Calculated properties

crystal	case	theory	remark	result
ZrCp(NMe2)3 adsorbed on a free sheet of graphene	not dissociated, surface concentration 0.77E14 cm-2	RPBE-D3//r2SCAN+rVV10	not checked against measurements	adsorption energy (negative if bound) -0.68 eV
In(NMe2)3 adsorbed on bare Cu(111)	not dissociated, surface concentration 0.67E14 cm-2	r2SCAN+rVV10	this method missed its lab check; counts from the monomer, though the vapour can be largely dimers	adsorption energy (negative if bound) -3.15 eV
trifluoroacetylacetone (enol) adsorbed on Si(100)-(2×1), with one Cl on each dimer atom	not dissociated, surface concentration 0.85E14 cm-2	HSE06-D3//r2SCAN+rVV10	not checked against measurements	adsorption energy (negative if bound) -0.39 eV
AlMe2(OiPr) adsorbed on hydroxylated hexagonal La2O3(0001), with 10.0 OH per nm²	not dissociated, surface concentration 0.83E14 cm-2	RPBE-D3//r2SCAN+rVV10	not checked against measurements; one of several forms of this termination; counts from the monomer, though the vapour can be largely dimers; the surface is metastable, as it has a lower form	adsorption energy (negative if bound) -2.59 eV
CH4 adsorbed on bare MgO(100)	coverage 0.71 per nm², intact	HSE06-D3//r2SCAN+rVV10	-	adsorption energy (negative if bound) -0.24 eV
SiCl$_4$ adsorbate on Si-terminated RhSi(011) with the MnP structure (lattice axes b < a < c)	-	RPBE//rev-vdW-DF2	the same calculation in rev-vdW-DF2 missed its lab check	adsorption energy (negative if bound) 0.28 eV; formation energy (against HCl(g), SiH4(g) and H2(g)) -2.47 eV
hexafluoroacetylacetone (enol) adsorbed on amorphous Si2N2O with 1.7 NH2, 3.4 OH and 3.4 NH per nm²	not dissociated, surface concentration 0.85E14 cm-2	RPBE-D3//r2SCAN+rVV10	not checked against measurements; one small patch, and a learned potential made the glass; the surface is metastable, as it has a lower form; at best metastable, as a reacted form is lower in r2SCAN+rVV10	adsorption energy (negative if bound) -0.20 eV
hydroxylated anatase TiO$_2$(001) (4.7 terminal OH per nm²) with adsorbed Cl$_2$	not dissociated, surface concentration 0.78E14 cm-2	HSE06-D3//r2SCAN+rVV10	not checked against measurements; the real surface's reconstruction is left out	adsorption energy (negative if bound) -0.30 eV
bare m-ZrO$_2$(-111) with adsorbed CF$_2$	not dissociated, surface concentration 0.75E14 cm-2	rev-vdW-DF2//r2SCAN+rVV10	not checked against measurements; partly dissociated, with a bond stretched by over 18%; at best metastable, as a reacted form is lower in r2SCAN+rVV10; a bond of the surface opens	adsorption energy (negative if bound) -1.87 eV
Si$_2$H$_6$ adsorbed on the hydroxylated α-Al$_2$O$_3$ (0001) surface (15.3 bridging OH nm⁻²)	not dissociated, surface concentration 0.73E14 cm-2	ωB97M-V//r2SCAN+rVV10	not checked against measurements	adsorption energy (negative if bound) -0.44 eV
Si-terminated TiSi(210) (lattice constants b < c < a) with adsorbed SiI$_4$	-	r2SCAN+rVV10//rev-vdW-DF2	the same calculation in rev-vdW-DF2 missed its lab check; an adsorbate has partly split; some starts fell apart, so it may be short-lived	adsorption energy (negative if bound) -2.64 eV; formation energy (against HI(g), SiH4(g) and H2(g)) -5.39 eV
H adatom on clean Ru(10-10)	1.09 adsorbates per nm²	r2SCAN+rVV10	this method missed its lab check	adsorption energy (negative if bound) -2.98 eV; adsorption energy (against half a free H2 molecule) -0.64 eV